Within HSE06, Cu32PbBa15O32 (#119) is found to have a computed energy gap of 2.7 eV.
CdHg3Te4 (#215) was studied in QSGW, where its computed energy gap equals 0.5 eV.
SrBa3O4 (#221) was studied in HSE06, where its computed energy gap equals 3.5 eV.
Within r2SCAN, alpha-strontium carbodiimide is found to have a computed energy gap of 4.0 eV.
HgNa4Se3 (#9) was studied in HSE06, where its computed energy gap equals 2.1 eV.
Within r2SCAN+rVV10, Pt2Hf (#63) is found to have a computed energy gap of 0.0 eV.
BiMg2O2(PO4) (Cmcm) was studied in DD-r2SCANH with spin-orbit coupling, where its computed energy gap equals 6.0 eV.
RhGa4Mg3Ag8F28 (#1) was studied in HSE06, where its computed energy gap equals 2.4 eV.
Within r2SCAN, LiAgMgI4 (I-4) is found to have a computed energy gap of 3.6 eV.
InF3 (indium trifluoride) (#12) was studied in DD-RSH-CAM with spin-orbit coupling, where its computed energy gap equals 10.6 eV. In the lab, InF3 (R-3c) shows a band gap of 8.2 eV.
Within DD-RSH-CAM with spin-orbit coupling, Hf7Sr2O16 (#148) is found to have a computed energy gap of 7.4 eV.
Cd2MgSe3 (#44) was studied in G0W0 with spin-orbit coupling, where its computed energy gap equals 2.4 eV.
Rb2TiO8P2 (#62) was studied in HSE06, where its computed energy gap equals 5.8 eV.
Within DD-r2SCANH with spin-orbit coupling, GeTeS (P21/c) is found to have a computed energy gap of 2.0 eV.
Within HSEsol, Ag16Ga7Al8BSe32 (I-4) is found to have a computed energy gap of 1.9 eV.
Within DD-r2SCANH with spin-orbit coupling, Rb4SBr2 (#141) is found to have a computed energy gap of 4.5 eV.
1T-chromium ditelluride (#164) was studied in r2SCAN+D3, where its computed energy gap equals 0.0 eV.
Within evGW0, Ag24S8ClF7 (#146) is found to have a computed energy gap of 1.9 eV.
ZnSb4Te7 (#164) was studied in HSE06, where its computed energy gap equals 0.1 eV.
Within HSE06, SnAc2I2 (#166) is found to have a computed energy gap of 0.8 eV.
ZnIrSr2 (#160) was studied in rev-vdW-DF2, where its computed energy gap equals 0.0 eV.
Pb4Zr3TiO12 (PZT 75/25) (#6) (start: r²SCAN) was studied in GW (G₀W₀@r2SCAN), where its computed energy gap equals 4.3 eV.
Zr2N2Se (#194) was studied in HSE06, where its computed energy gap equals 1.1 eV.
ZnMgLi2N2 (#160) was studied in an optimally tuned hybrid with spin-orbit coupling, where its computed energy gap equals 3.0 eV.